CaLu2Ru (space group P4/mmm, No. 123), on the lattice of CaY2Ru by PBEsol => (ρλ)_c 15.79 10⁻¹⁶ Ω m²
BaAlAu2Zn (space group I-4m2, No. 119) by r2SCAN => (ρλ)_c 34.96 10⁻¹⁶ Ω m²
YNiGe (space group P4/nmm) by PBEsol => (ρλ)_c 20.15 10⁻¹⁶ Ω m², Voigt-Reuss-Hill Poisson ratio ν_VRH 0.285, polycrystalline P-wave velocity 4.956 km/s, transverse acoustic velocity v_T in polycrystalline form 2.719 km/s, Debye temperature from elastic wave velocities 344.9 K
CaY2Te3 (space group P-3m1, No. 164) by r2SCAN => (ρλ)_c 152.2 10⁻¹⁶ Ω m²
NbAsP (space group P4/nmm), on the lattice of HfAsP by r2SCAN => (ρλ)_c 31.16 10⁻¹⁶ Ω m²
SrLaCu2As2 (space group P-3m1, No. 164), on the lattice of SrLaPt2As2 by r2SCAN => (ρλ)_c 167.9 10⁻¹⁶ Ω m²
RuAl5 (space group P-62m, No. 189) by r2SCAN => (ρλ)_c 12.26 10⁻¹⁶ Ω m²
InGaTe2 (space group P4/mmm, No. 123), at 3 GPa by r2SCAN => (ρλ)_c 13.15 10⁻¹⁶ Ω m²
B3N2As (space group P3m1) by r2SCAN => (ρλ)_c 54.64 10⁻¹⁶ Ω m²
HfCd (space group P4/nmm, No. 129) by r2SCAN => (ρλ)_c 21.32 10⁻¹⁶ Ω m²
CaLaNi (space group I4mm, No. 107) by r2SCAN => (ρλ)_c 18.59 10⁻¹⁶ Ω m²
YTi2InC (space group P4/mmm, No. 123), on the lattice of ScTi2InC by r2SCAN => (ρλ)_c 15.66 10⁻¹⁶ Ω m²
PtGa (space group P63/mmc, No. 194) by PBEsol => (ρλ)_c 26.77 10⁻¹⁶ Ω m²
AlB2-type VB2 (space group P6/mmm) by PBEsol => (ρλ)_c 6.279 10⁻¹⁶ Ω m²
LaRu2Si2N (space group I4/mmm, No. 139) by r2SCAN => (ρλ)_c 40.31 10⁻¹⁶ Ω m²
ZrInSi2 (space group P4/mmm, No. 123), on the lattice of ZrInAl2 by PBEsol => (ρλ)_c 8.915 10⁻¹⁶ Ω m²
ZrSn (space group P4/mmm, No. 123) by BEEF-vdW => (ρλ)_c 18.06 10⁻¹⁶ Ω m²
SrAg2GaSn (space group I4mm, No. 107) by r2SCAN => (ρλ)_c 11.29 10⁻¹⁶ Ω m²
ScGeS (space group P4/nmm, No. 129) by PBEsol => (ρλ)_c 81.51 10⁻¹⁶ Ω m²
CaTiIr2Ge (space group I-4m2, No. 119) by r2SCAN => (ρλ)_c 15.59 10⁻¹⁶ Ω m²
NiRh2Al3 (space group P-3m1, No. 164) by PBEsol => (ρλ)_c 9.443 10⁻¹⁶ Ω m²
YZn2Ge2 (space group P-3m1, No. 164) by PBEsol => (ρλ)_c 12.66 10⁻¹⁶ Ω m²
Cu4BP (space group P4/mmm, No. 123), on the lattice of Ni4BP by r2SCAN => (ρλ)_c 6.570 10⁻¹⁶ Ω m²
Ca2ZnY (space group P4mm, No. 99) by PBEsol (remark: doubtful) => (ρλ)_c 18.66 10⁻¹⁶ Ω m²